Simulation summary

| crystal | symmetry | theory | theoretical band gap [eV] |
|---|---|---|---|
| orthorhombic Li3Mg2ZnN3 | Imm2 | hybrid DFT (HSE06) | 3.01 |